First-principles data

Q: What does r²SCAN+rVV10 give for initially bare tetragonal SrTiO3(001), TiO2-ended, after adsorbing 0.8 HCl per nm² (1.21 nm² cell) (remark: from a provisional projection)?
A: The bond-averaged H-O ICOHP for added H atoms with O coordination number 1 is -9.45 eV and the mean H-O bond order (ICOBI) for added H bonded to 1 O is 0.78.

Q: What does r2SCAN give for cleavage through a sheet of Si on Co sites in the (111) plane of CoSi2 [Fm-3m] (fluorite-type structure, 2.05 Si per nm² or 1 per 4 primitive cells of the plane, neutral cell, cut between atomic planes 1.53 Å apart, with Si outermost on both sides)?
A: The rigid separation energy in the large-separation limit is 3.262 J/m².

Task: estimate the PBEsol on HSE06 geometries result for indium incorporated on the hafnium sublattice in polar orthorhombic hafnia [Pca21, orthorhombic] (charge 0, spin 1/2, about C1 symmetry, nucleus: Hf with 7 O at 2.05 to 2.20 Å, 2.14 Å from the atom with the most spin) (remark: a lower, rearranged state exists; the electron may be partly the host's own).
Answer: ∫(ρ↑ − ρ↓) dV over the atom's Voronoi cell -0.005 electrons

Task: estimate the ωB97M-V with measured sublimation enthalpies result for the reaction Cu(acac)2(g) + 2/3 NH3(g) → Cu(s) + 2 CH3CCH(g) + 2 CH2CO(g) + 1/3 N2(g) + 2 H2O(g) (acac: acetylacetonate) (remark: this method missed its lab check).
Answer: reaction enthalpy at 298 K 5.48 eV

Task: estimate the r²SCAN+rVV10 result for a free-standing (210) film of 4 cation layers cut from brookite (Pbca) TiO2 (indexed on a 9.2 × 5.4 × 5.1 Å cell, with 7 H2O taken up on each face per 73 Å² cell) (remark: not checked against measurements).
Answer: mean bond distance from surface O to its 2 nearest-neighbor cations 1.91 angstrom, average Bader charge of 2-fold coordinated surface O -1.15 e, mean bond distance from surface O to its 3 nearest-neighbor cations 1.96 angstrom, average Bader charge of 3-fold coordinated surface O -1.18 e, average metal–OH bond length of surface μ_1-OH 1.89 angstrom and average net charge from Bader analysis of surface OH coordinated to 1 metal center -0.59 e

Q: What does optB88-vdW//rev-vdW-DF2 give for the surface reaction (CH3)3CNH2_ads → (CH3)3CNH_ads + H_ads on Mo(110) with 1.7 × 10¹⁴ cm⁻² of preadsorbed C6H6 (cell cross-section 1.75 nm^2) (remark: the same calculation in rev-vdW-DF2 missed its lab check on clean surfaces' barriers; any barrier to entering the layer is left out)?
A: The transition-state energy referenced to the vapour-phase reactant is -0.46 eV.

Task: estimate the ωB97M-V with measured sublimation enthalpies and rev-vdW-DF2's formation energy of the solid result for the reaction 2 Ni(tmeda)Cl2(g) + 13/3 Al(CH3)3(g) → Ni2Al3(s) + 4/3 AlCl3(g) + 2 tmeda(g) + 13/4 C2H4(g) + 13/2 CH4(g) (tmeda: tetramethylethylenediamine) (remark: this method missed its lab check).
Answer: reaction enthalpy at 298 K -5.09 eV

Task: estimate the RPBE on rescaled r²SCAN geometries result for an unsupported 1.16-nm-thick nanosheet with (110) faces, made of ditantalum silicide [I4/mcm, tetragonal] (11-atomic-layer slab, Ta-terminated on both sides, unrelaxed spacing of 0.75 Å to the subsurface Si layer) (remark: not checked against measurements).
Answer: excess energy with respect to bulk at 0 K with diamond-cubic silicon as the reference for surplus atoms 0.313 eV per atom and 0 K surface excess energy per nominal area with a diamond-cubic silicon reservoir for off-stoichiometric atoms 1.79 J/m²

Q: What does HSE06 on r²SCAN geometries give for an O atom (neighbours Ga at 1.85 Å (which has 4 O), Zn at 1.87 Å (3 O), Zn at 1.95 Å (4 O); 3.61 Å from the defect) at an O vacancy holding one H (charge 0; as H on metal; the missing O was bonded to 2 Ga and 2 Zn; nearest metals Ga at 1.7 Å, Ga at 1.9 Å, Zn at 2.2 Å, Zn at 2.4 Å and Zn at 3.5 Å) in amorphous GaZnO_x (Ga/Zn = 1/1) (remark: a learned potential made the glass; this form is never the stable one in HSE06)?
A: The s contribution to the local spin moment in the PAW sphere is 0.007 electrons and the p contribution to the atom's net spin in its projector augmented-wave (PAW) sphere is 0.053 electrons.

Task: estimate the G0W0@ωB97X-D3(BJ)//ωB97X-D3(BJ) result for gaseous GaMeCl2 (name: dichloro(methyl)gallium) (remark: not checked against measurements).
Answer: IE of occupied level 2, numbered from the top with degenerate levels merged 11.7 eV, IE of occupied level 3, numbered from the top with degenerate levels merged 12.3 eV, IE of occupied level 4, numbered from the top with degenerate levels merged 12.7 eV, IE of occupied level 5, numbered from the top with degenerate levels merged 12.9 eV, IE of occupied level 6, numbered from the top with degenerate levels merged 15.0 eV and IE of occupied level 7, numbered from the top with degenerate levels merged 15.6 eV

Task: estimate the r²SCAN+rVV10 result for a neutral C atom on Sb's site in bare InSb(110) (periodic surface cell, 1.80 nm²).
Answer: q_Bader(C), first atomic layer -1.12 e, second-layer C Bader charge -1.33 e, C Bader charge, third atomic layer -1.31 e, atoms-in-molecules charge of C, fourth atomic layer -1.32 e and Bader charge of the C atom in the sixth atomic layer -1.31 e

Q: What does RPBE on r²SCAN geometries give for interstitial Pt in amorphous Ta2N (geometry-optimized from the largest cavities, site average) (remark: not checked against measurements; a learned potential made the glass; an estimate, as the glass settled further at some sites)?
A: The heat of solution relative to bulk Pt is -0.74 eV.

Task: estimate the r²SCAN+rVV10//rev-vdW-DF2 result for the reaction (CH3)3CNH2* → CH3C(CH2)(CH3)NH2* + H* on Rh(111) precovered with 7.9 CO per nm² (1.01 nm² cell) (remark: the same calculation in rev-vdW-DF2 missed its lab check on clean surfaces' barriers; any barrier to entering the layer is left out; the slab's lower magnetic state isn't used).
Answer: transition-state energy referenced to the vapour-phase reactant -1.49 eV

Task: estimate the r2SCAN result for a defect pair of magnesium incorporated on the silicon sublattice and fluorine incorporated on the carbon sublattice in 4H-silicon carbide (4H polytype, charge +1, Cs symmetry, atom: the defect's Mg, with 3 C and 1 F as neighbours) (remark: may depend on the cell's size and k-points).
Answer: highest single-atom vibrational wavenumber with all other atoms frozen 427 cm^-1, second-highest vibrational wavenumber from the single-atom partial Hessian (all other atoms frozen) 406 cm^-1 and single-atom vibrational frequency in the softest direction with all other atoms frozen 315 cm^-1

Task: estimate the LC-ωPBE-D3(BJ)/SMD//B3LYP-D4 result for the reaction of Si(GeH3)3–GeH3 (model compound for SiGe) with HF and the H3O⁺ ion that cleaves the Si–Ge linkage in water (explicit solvation by 3 extra waters, 1 molar etchant in preassociated form, direct channel, not via an adduct) (remark: this method missed its lab check).
Answer: G_rel of the reactant complex (RC) at 25 °C, with the infinitely separated reactants set to zero 27.5 kJ mol⁻¹, relative Gibbs energy of the TS at 25 °C (Si-F formation, Si-Ge cleavage and 3 H transfers, separated reactants = 0) 163.5 kJ mol⁻¹ and ΔG of the product complex vs. separated reactants (25 °C) -12.5 kJ mol⁻¹

Task: estimate the HSE06 + one-dimensional multiphonon theory result for an yttrium vacancy in cubic yttria [Ia-3, cubic] (Y sublattice position coordinated by 6 O atoms, mean separation 2.28 Å, total spin magnetization 3 μB (charge state +2), 2 μB (charge state +1)) (remark: the spin is unsure; the carrier changes its orbital on the way; the host also self-traps holes; from an extrapolated curve; such values missed their lab check badly, and real capture can be far faster).
Answer: σp (direct multiphonon, 300 K, q = +1) 2.5e-19 cm², σp (direct multiphonon, 150 K, q = +1) 1.3e-20 cm², σp (direct multiphonon, 450 K, q = +1) 1e-18 cm², hole trapping coefficient at 300 K via direct multiphonon emission, trap charge state +1 prior to capture 1.7e-12 cm³/s and activation energy of the hole capture cross section near 300 K for charge state +1 0.10 eV

Task: estimate the r2SCAN result for a defect pair of yttrium incorporated on the hafnium sublattice and carbon incorporated on the oxygen sublattice in ordered Hf0.5Zr0.5O2 [Pc, monoclinic] (polar orthorhombic phase, Hf and Zr in alternate (001) planes, charge +1, at a 3-fold site of O, C1 symmetry, local vibrational mode: the only one) (remark: its lab check passed, but had no case like this).
Answer: harmonic isotope shift ν(¹³C) − ν(¹²C) for substitution of the defect C atom -29.1 cm^-1

Task: estimate the HSE06 result for Fe on Ga's site next to S on N's site in wurtzite GaN [P63mc] (charge +1, spin 5/2, about C3v symmetry).
Answer: net spin magnetization summed over all Fe sites 4.07 electrons, net spin magnetization summed over all Ga sites 0.11 electrons, net spin magnetization summed over all N sites 0.70 electrons and net spin magnetization summed over all S sites 0.12 electrons

Task: estimate the r²SCAN+rVV10 result for the reaction Zr-O + NH3 → Zr-NH2 + H-O of one molecule with one Zr-O bond in Zr2Al2O7 (amorphous) (at one 2.03 Å bond picked for a low transition state and for a low product, with the attacked Zr bonded to 7 O, and the leaving O to 1 Al and 2 Zr at angles of 104° and 129° to the bond, before the molecule comes) (remark: a learned potential made the glass).
Answer: Bader atomic charge Q of the attacked zirconium centre 2.66 e and Bader effective charge of the departing O atom -1.46 e

Task: estimate the DD-RSH-CAM result for interstitial Ar in ScAl7N8 [Cm] (an ordered alloy).
Answer: nearest-neighbour distance dNN of Ar (neighbour: N), charge +1 2.09 angstrom and nearest-neighbour distance dNN of Ar (neighbour: Al), charge 0 2.17 angstrom

Task: estimate the PBE0-D3(BJ)//ωB97X-D3(BJ) result for the gas-phase ion-pair formation e⁻ + CrO2Et2 → CrO2Et⁻ (rearranged) + C2H5⁺ + e⁻ (remark: not checked against measurements; the double hybrid and the other functionals disagree).
Answer: 0 K thermochemical limit for the reaction 7.55 eV

Task: estimate the r²SCAN+rVV10//rev-vdW-DF2 result for solid Cr(C11H12O)(CO)3 (C11H12O has SMILES C=C(C)C1Cc2ccccc2O1) (crystallizing as discrete molecules in P43212, with Z = 8 for the primitive cell) (remark: the same calculation in rev-vdW-DF2 missed its lab check on differences between like compounds).
Answer: E_sub (no ZPE or thermal corrections) 130.8 kJ mol⁻¹ and ΔH_sub(298 K) estimated as ΔE_static − 2RT 125.8 kJ mol⁻¹

Q: What does LAK with a full core hole on r²SCAN geometries give for an O atom (neighbours Zn at 1.93 Å (which has 4 O), Ga at 2.00 Å (5 O), Zn at 2.01 Å (4 O), Zn at 2.04 Å (5 O)) in amorphous Ga-Zn oxide (Ga:Zn = 1:2) (defect-free, quenched sample 5, 1 eV broadening, energy scale calibrated to ZnO's measured peak) (remark: not checked against measurements; a learned potential made the glass)?
A: The absolute height of the 1st of 4 peaks in the oxygen K-edge absorption spectrum is 0.81 Mb, the X-ray absorption cross-section σ at the 2nd of 4 O K-edge peaks is 0.74 Mb, the O K-edge XAS peak height (absolute cross section, 3rd of 4 peaks) is 0.70 Mb and the O K-edge NEXAFS peak height (absolute cross section, 4th of 4 peaks) is 0.36 Mb.

Q: What does transition-state theory with Eckart tunneling on CCSD(T)//ωB97X-D3(BJ) give for the gas-phase abstraction RhCl(CO)2 + GeH3 → Rh(CO)2 + GeH3Cl (remark: not checked against measurements; in ωB97M-V at 300 °C it's limited by collisions, so only an upper bound; overstated, as the saddle lies below the reactants; its basis overbinds saddles with such heavy atoms, so the barrier is probably too low)?
A: The decadic logarithm of the reaction rate constant in cm³ per molecule per second at 100 °C in the high-pressure limit is -9.5, the decadic logarithm of the reaction rate constant in cm³ per molecule per second at 200 °C in the high-pressure limit is -9.5, the decadic logarithm of the reaction rate constant in cm³ per molecule per second at 300 °C in the high-pressure limit is -9.4 and the decadic logarithm of the reaction rate constant in cm³ per molecule per second at 400 °C in the high-pressure limit is -9.4.

Q: What does r²SCAN on r²SCAN+rVV10 geometries give for a C atom (in C4F6; bonded to 2 F and C, and to Si of the surface) of reacted hexafluorobutadiene (inserted into a surface Ge-Si bond) on Si0.5Ge0.5(100) with Si–OH and Ge–H on every dimer, alternating sides along the dimer row (at a coverage of 0.82/nm²) (remark: one random arrangement of the alloy; other products may be lower)?
A: The net Bader charge of the carbon atom in the ground state is 0.58 e, the final-state Bader charge of C, including the core-hole charge is 0.01 e and the gain in QTAIM electron population of the adsorbate due to the core hole (exaggerates the charge transfer) is 0.40.

Task: estimate the r²SCAN+rVV10//rev-vdW-DF2 result for SiH2I2(ads) → SiHI2(ads) + H(ads) on Mo3Si(110) (Si termination, O precoverage 17.0 nm⁻²) (cell cross-section 1.35 nm^2) (remark: the same calculation in rev-vdW-DF2 missed its lab check on clean surfaces' barriers; the layer has a lower arrangement that the search missed; the barrier may be too high, as the path starts above the reactants' lowest state; the saddle has no imaginary mode on a rigid slab; the surface itself rearranges; counts from the reactant's rearranged layer; the top may be too high, as its layer is in a higher form than the reactant's; the search may have missed a lower arrangement of the layer; may include a further rebuilding of the surface; the saddle is mainly another motion than the bond's breaking; it binds differently on the clean surface).
Answer: transition-state energy relative to that on the clean surface, both referenced to the gas phase 1.53 eV

Q: What does DD-r²SCAN give for Mg on Al's site next to Mg on Al's site in theta-Al2O3 [C2/m] (in its lowest form at each charge) (remark: its two charges lie on unlike sites or axes; not checked against measurements)?
A: The E(+1/0) - E_VBM is 1.45 eV, the pressure coefficient of ε(+1/0) − EV is -7 meV/GPa and the pressure coefficient of the depth of the (+1/0) charge transition level below the conduction band edge is 52 meV/GPa.

Q: What does r²SCAN+rVV10 give for anatase TiO2 with 2 Sc for Ti and 1 O vacancy in 24 formula units (lowest arrangement found, stress-free) (remark: this method missed its lab check; these methods wrongly put other TiO2 phases below rutile)?
A: The energy difference ΔE relative to the rutile structure is -11.5 meV per formula unit.

Task: estimate the DD-PBE0 on HSE06 geometries result for a defect pair of zirconium incorporated on the silicon sublattice and zirconium incorporated on the silicon sublattice in alpha-quartz silica (charge -1, spin 1/2, about C1 symmetry, nucleus: Zr with 4 O at 1.97 to 1.99 Å, part of the defect and with the most spin) (remark: hardly checked against measurements for such a metal; a lower, rearranged state exists; the orbital term is left out, and may be large; the isotropic part lacks core polarization).
Answer: Zr-91 spin-dipolar hyperfine constant A_dip (A∥ = A_iso + 2A_dip) -12.4 MHz

Q: What does HSE06 on r²SCAN geometries give for an In atom (with a share of the trapped electrons; neighbours O at 2.28, 2.30, 2.30 and 2.45 Å; nearest metal Zn at 3.21 Å; 1.8 Å from the defect) at an O vacancy with one H 2.1 Å away (charge -1; as H on metal; the missing O was bonded to 3 In; the metals nearest to the vacant site are In at 1.8 Å, In at 2.1 Å, In at 2.5 Å, In at 3.7 Å and In at 3.7 Å) in amorphous In-Ga-Zn oxide (In:Ga:Zn = 3:1:2) (remark: such values missed their lab check, which had only other elements; a learned potential made the glass; the structure isn't a minimum in HSE06; it may ionize in a larger cell; metals trap two of the electrons, and in HSE06 such forms are almost never as stable as charge +1)?
A: The ¹¹⁵In quadrupolar coupling constant C_Q is -220 MHz and the quadrupolar asymmetry parameter ηQ is 0.77.

Task: estimate the rev-vdW-DF2 result for the dissociation step Si2H6(ad) → 2 SiH3(ad) on the HfSi(210) slab terminated by Si atoms (lattice constants b < c < a).
Answer: breaking Si–Si bond length in the transition state 3.43 angstrom, imaginary frequency of the transition state (magnitude, rigid slab) 124 cm^-1, net Bader charge of the adsorbate at the transition state -0.73 e and ZPE correction to the forward barrier -0.02 eV

Task: estimate the RPBE ΔSCF on r²SCAN+rVV10 geometries result for a surface Co atom (bonded to H and 9 Co, and to Si of the adsorbate; 0.1 Å above the adsorbate-free surface's top heavy atom; one of 3 alike) beside the adsorbed product of the step SiH3* → SiH2* + H* (earlier: SiH4 dissociates at its bond to H) on bare Co(0001) (coverage 1.19 per nm²) (remark: its lab check passed, but had no case like this; the product may have lower forms; about the mean of a spin-split line).
Answer: Co 2p3/2 CLS relative to the substrate component -0.05 eV